Simulation summary

Compound & Space group & Case & Method & Remark & Result \\
\hline
β-Si3N4 & P63/m & Ge on N's site, charge 0, spin 1/2, on the N site with 3 Si at a mean 1.73 Å, about C3h symmetry & r2SCAN on HSE06 geometries & this charge is never the stable one & integrated spin density summed over all Ge sites 0.54 electrons; integrated spin density summed over all N sites 0.35 electrons; integrated spin density summed over all Si sites 0.11 electrons \\
hydroxylated α-Al2O3(0001), with 15.3 bridging OH per nm² & - & surface Al atom (bonded to 5 O, and to N of the adsorbate; 0.9 Å below the adsorbate-free surface's top heavy atom) beside the adsorbed product of the step OH* + aniline → NHPh* + H2O, coverage 0.73 per nm² & PBEsol ΔSCF on r2SCAN+rVV10 geometries & its calibration, in a metal, may not carry over; the product may have lower forms & Al 2p3/2 XPS peak position on a binding-energy scale zeroed at the adsorbate-free surface's vacuum level and calibrated with one measured line 76.99 eV \\
elementary step NH₃* → NH₂* + H* at the Al/Ir-terminated (110) surface of IrAl & - & - & rev-vdW-DF2 & not checked against measurements & reaction energy for separately adsorbed reactants and products -0.21 eV \\
gaseous ZrCl3(py) & - & name: trichloro(pyridine)zirconium & ωB97M-V//ωB97X-D3(BJ) & not checked against measurements & adiabatic EA (anion rearranges during geometry optimization) 2.18 eV \\
the reaction Al(CH3CH(CH2)CH3)2(iPr-amd)* → Al(CH3CH(CH2)CH3)(iPr-amd)* + CH3CH(CH2)CH3* on Al/Co-terminated CoAl(110) & - & iPr-amd: N,N'-diisopropylacetamidinate & harmonic transition-state theory on RPBE//rev-vdW-DF2 & further bonds break past the saddle & log10 of the site-normalized backward rate constant in s⁻¹ at unit coverages, 300 °C -4.4; log10 of the reactive sticking coefficient at 300 °C -26.0 \\
bare TiN(100) & - & S atom (bonded to H and C, and to Ti of the surface) of intact adsorbed BuSH, coverage 0.86 per nm² & RPBE ΔSCF on r2SCAN+rVV10 geometries & not checked against measurements & core-level S 2p3/2 binding-energy shift (relative to S bonded to H and C in gaseous BuSH, after adding the adsorbate-free surface's work function) -2.11 eV \\
the aqueous conversion of [Cu(C2H3O2)(OH)(H2O)3] (square pyramidal, doublet, ligand bound by 1 carboxyl O) to [Cu(C2H3O2)(OH)(H2O)2] (square pyramidal, doublet, ligand bound by 2 carboxyl O) & - & balanced by liquid water; ligand, in any protonation state: acetate & PBE0-D3(BJ)/SMD//B3LYP-D4 with no outer waters & not checked against measurements & standard-state Gibbs free energy change (25 °C) 2.6 kJ/mol \\
a-SiO₂ (4.1 OH/nm²) & - & reaction O-[C8H11O2Si]* + HfCp(NMe2)3 → O-Hf(C5H5)(NMe2)2* + [C8H11O2Si]NMe2 (HfCp(NMe2)3 = (cyclopentadienyl)tris(dimethylamido)hafnium) at a full inhibitor layer of trimethoxy(phenyl)silane (bound by SiPh(OMe)3 + H* → SiC8H11O2* + CH4O; 2.1 per nm²), lateral cell area: 1.45 nm² & ωB97M-V//r2SCAN+rVV10 & not checked against measurements; one patch of a glass that a learned potential made; the slab has a lower form & E_TS relative to the separated reactants 1.34 eV; reaction barrier from the adsorbed state 2.21 eV; ΔE_rxn (separated reactants → adsorbed products) 0.22 eV; reaction energy to the fully separated products, referenced to the separated reactants -0.24 eV \\
perovskite (SrTiO₃)_4 containing 3 substitutional Ba at Sr positions & - & lowest arrangement found, (001) film at -1% biaxial strain, space group P4mm, pseudocubic axes a ≤ b & LDA & not checked against measurements; functionals give different space groups; for one orientation of the dopants; omits the quantum motion that keeps real SrTiO3 non-polar; includes local shifts around the defects & average polar displacement of Ti along a 0.000 Å; average polar displacement of Ti along b 0.000 Å; polar displacement parallel to c averaged over titanium sites 0.118 Å \\
zinc blende boron monophosphide & F-43m & carbon at the boron position, q = +1, no scattering by free electrons or holes & PBEsol (partly with r2SCAN force constants) + T-matrix and Boltzmann transport & the same calculation in r2SCAN missed its lab check on dopants that give free carriers & number density of defects degrading the 300 K lattice thermal conductivity by 10% 1.9e+20 cm⁻³ \\
zinc blende carborundum & - & iron at the carbon position, q = +2, 2 unpaired spins, Fe relaxed into an interstitial-vacancy-like geometry & PBEsol & from a small supercell, whose images affect the defect strongly; rough, as it relaxed to another structure than r2SCAN's; that move may be an artifact of one k-point; rough, as its distortion may be an artifact of one k-point; sensitive to a small gap between the defect's levels & Fe–Si stretching force constant for the 7th nearest Si among the neighbors of Fe and of its initial site -1.4 eV/Å² \\
a-In-Ga-O (cation ratio In:Ga = 1:1) & - & In atom (bonded to 5 O; 3.49 Å from the defect) at an O vacancy (charge 0; the missing O was bonded to 1 In and 2 Ga; nearest metals Ga at 1.5 Å, Ga at 1.6 Å, In at 2.3 Å, In at 3.5 Å and Ga at 3.6 Å) & r2SCAN & such values missed their lab check, which had only other elements; a learned potential made the glass; includes a lasting rearrangement of the glass & ¹¹⁵In nuclear quadrupole coupling constant (C_Q) -339 MHz; quadrupolar asymmetry 0.87 \\
the reactant complex of the gas-phase protolysis Pt(CH2CHCH2)2 + HCOOH → Pt(CH2CHCH2)(HCOO) + CH3CHCH2 & - & singlet & ωB97X-D3(BJ) & - & H-C internuclear distance for the bond formed in going from reactants to products 2.67 Å; H-C Mayer bond order (bond formed by the reaction) 0.00 \\
amorphous InGaZnO4 (cooled at 270 K/ps) & - & O atom (bonded to 2 In and 1 Ga at 1.81 to 2.14 Å), defect-free, quenched sample 6 & LAK on r2SCAN geometries & such values missed their lab check; a learned potential made the glass & ¹⁷O C_Q 4.42 MHz \\
bare Ru(0001) & - & (benzene)(1,3-cyclohexadiene)ruthenium adsorbed on a full inhibitor layer of aniline (bound by aniline → C6H6N* + ½ H2; 1.9 per nm²), less one molecule per cell,, 1.57 nm² cell, gas at 10 Pa & transition-state theory on optB88-vdW//r2SCAN+rVV10 & not checked against measurements; with estimated vibrations & log10 of the equilibrium fractional coverage by the intact molecule at 250 °C, ignoring reactions 0.0 \\
single Al atom adsorbed on the bare Ta-terminated θ-TaN(0001) surface & - & not reacted with the substrate & RPBE & the same calculation in r2SCAN+rVV10 missed its lab check & adatom adsorption energy vs. free atom, sign chosen so that positive means bound 3.45 eV \\
hydroxylated m-HfO₂(-111) slab with 2.3 singly coordinated and 2.3 bridge-bonded OH groups per nm² of surface & - & surface O atom (bonded to 3 Hf, and to Hf of the adsorbate; 1.2 Å below the adsorbate-free surface's top heavy atom) beside the adsorbed product of the step O-Hf(NMe2)3* + O3 → O-Hf(NMe2)2(NMeCH2-OOOH)* (earlier: Hf(NMe2)4 binds at O-H and loses NMe2 as HNMe2), θ = 0.76 nm⁻² & r2SCAN on r2SCAN+rVV10 geometries & the product may have lower forms & net Bader charge of the oxygen atom in the ground state -1.37 e; Bader charge of O with the core hole (hole charge included) -0.84 e \\
β-Ga2O3 & C2/m & P on Ga's site, tetrahedral Ga site, charge +2, no free-carrier scattering, 1e20 defects/cm³, averaged over directions & HSE06 (partly with r2SCAN force constants) + T-matrix and Boltzmann transport & the same calculation in r2SCAN missed its lab check on dopants that give free carriers; the defect's scattering is probably a little low & phonon thermal conductivity at 200 K 20.8 W/(m K); phonon thermal conductivity at 400 K 10.3 W/(m K); phonon thermal conductivity at 600 K 6.96 W/(m K) \\
α-AlF3(01-12) with one added AlF3 unit & - & ligand transfer F* + HCOOH → HCOO* + HF, which hands HCOO to the added Al atom (originally bonded to 5 F), 1.92 nm² cell & rev-vdW-DF2//r2SCAN+rVV10 & r2SCAN+rVV10 missed its lab check on barriers; a higher saddle may lie on the way; a lower path may exist; the barrier may be largely the molecule's release from another site & energy barrier from the adsorbed state 2.03 eV; transition state energy with respect to the separated reactants 0.15 eV; reverse barrier from the adsorbed products 1.00 eV \\
MoOBr₃(ads) → MoOBr₂(ads) + Br(ads) on Mo(110) at a C precoverage of 8.9 nm⁻² & - & simulation cell of 1.12 nm² in the surface plane & RPBE//rev-vdW-DF2 & the layer has a lower arrangement that the search missed; the surface itself rearranges; may include a further rebuilding of the surface; the clean surface was searched harder than the layer & ΔΔE_TS (covered − clean, each vs. gas phase) 0.26 eV \\
MoO₂Cl₂/Si₂Cl₆/H₂ thermal ALD of MoSi₂ (dosed in that order) on Si-terminated t-MoSi₂(112) (t = tetragonal) & - & doses: 10 Pa for 2 s then 100 Pa for 10 s then 100 Pa for 10 s, with 5 s purges & a mean-field microkinetic model on r2SCAN+rVV10//rev-vdW-DF2 (worse than guessing on published processes) & this model missed its lab check; some by-products' volatility is assumed; saturation is unsure, as dense layers rebuild the surface; no growth of MoSi2, with solid SiO2 favoured; that may be false, as this functional puts deposition too far uphill & net per-cycle Mo growth at 200 °C 0.00 atoms/nm²; net per-cycle Si growth at 200 °C 0.00 atoms/nm²; net per-cycle Mo growth at 300 °C 0.00 atoms/nm²; net per-cycle Si growth at 300 °C 0.00 atoms/nm² \\
a-In-Zn-O (cation ratio In:Zn = 2:1) & - & Zn atom (bonded to 5 O; 3.26 Å from the defect) at an O vacancy holding two H (charge +2; as one H on metal and a hydroxyl; the missing O was bonded to 2 In and 2 Zn; nearest metals In at 2.0 Å, Zn at 2.1 Å, In at 2.7 Å, Zn at 3.3 Å and Zn at 3.4 Å) & LAK on r2SCAN geometries & such values missed their lab check; a learned potential made the glass & ⁶⁷Zn quadrupole coupling C_Q (eQV_zz/h) -20.3 MHz \\
gaseous TiCpMe & - & name: (cyclopentadienyl)(methyl)titanium & ωB97M-V without VV10//ωB97X-D3(BJ) & not checked against measurements & mean static electronic polarisability 15.7 Å^3 \\
gaseous Ru(hfac)2(CO)2 & - & hfac: hexafluoroacetylacetonato & PBE0-D3(BJ) & - & r_min(Ru–O), centre to ligand 2.042 Å; max. Ru-O bond length (central atom to ligand) 2.065 Å; coordination bond length Ru-C, central atom to ligand 1.873 Å; IAO atomic charge at the Ru centre 0.91 e; QTAIM atomic charge q(Ru) at the central atom 1.38 e \\